Calculations on Nb substituting for As (3-fold site) in As2Se3 in C2/m (1 in 12) with HSE (remark: doubtful: it includes the strain energy of another functional's geometry) yield a substitution energy E_sub of -0.66 eV.

Calculations on Fe substituting for Pt in NiAs-type PtSn in P63/mmc (1 in 16) with PET-OMat-S (machine-learned potential) yield a substitution energy E_sub of 1.49 eV.

Calculations on the point defect Te(Ca) in CaF2 (calcium fluoride) in Fm-3m (1/8 substitution) with DFT-LDA (remark: doubtful: it includes the strain energy of another functional's geometry) yield a substitution energy E_sub of 10.44 eV.

Calculations on the point defect Si(In) in In2Ba3P4 in C2/c (1/8 substitution) with r²SCAN yield a substitution energy E_sub of 1.26 eV.

Calculations on the point defect Na(Cu) in 2H-CuYO2 (1/8 substitution) with r2SCAN+rVV10 yield a substitution energy E_sub of -1.19 eV.

Calculations on Cu substituting for Zn in SrPt2ZnIn in I-4m2 (1 in 5) with GGA-PBEsol yield a substitution energy E_sub of 0.65 eV.

With r²SCAN, we obtain for the point defect Ta(Hf) (15-fold site) in Sn2AlHf5 in C2/c (1/20 substitution) a substitution energy E_sub of 0.59 eV.

With HSE, we obtain for Nb substituting for Ti in ZrTi2N in Cmmm (1 in 18) a substitution energy E_sub of 0.32 eV.

Calculations on the point defect Cd(Sn) in SnGa2La2 in P4/mbm (1/6 substitution) with r²SCAN yield a substitution energy E_sub of 0.61 eV.

Calculations on the point defect Ru(Pd) in FeSi-type AlPd (1/16 substitution) with WC (remark: doubtful: it includes the strain energy of another functional's geometry) yield a substitution energy E_sub of 1.05 eV.

Calculations on the point defect Cd(Ag) (4-fold site) in Sn4GaAg3Ba2 in P-4m2 (1/12 substitution) with HSE yield a substitution energy E_sub of -0.20 eV.

Calculations on Au substituting for Cu (site 2 of 2) in Ag5Cu3 in Pmm2 (1 in 12) with r²SCAN yield a substitution energy E_sub of -0.24 eV.

With WC, we obtain for the point defect Sn(Ge) (site 1 of 2) in Ba4Ge2O in P21/m (1/8 substitution) (remark: doubtful: it includes the strain energy of another functional's geometry) a substitution energy E_sub of -0.23 eV.

Calculations on the point defect In(Si) (11-fold site) in Ni2Si (dinickel silicide) in P-62m (1/9 substitution) with r2SCAN+rVV10 yield a substitution energy E_sub of 1.93 eV.

Calculations on Ni substituting for Au in AuCu2SbS4 in I-42m (1 in 4) with AM05 (remark: doubtful: it includes the strain energy of another functional's geometry) yield a substitution energy E_sub of -1.03 eV.

Calculations on the point defect Cl(Se) (next to 3 Cd and 1 Zn) in ZnCd3Se2Te2 in Pm (1/8 substitution) with TM (remark: doubtful: it includes the strain energy of another functional's geometry) yield a substitution energy E_sub of 0.73 eV.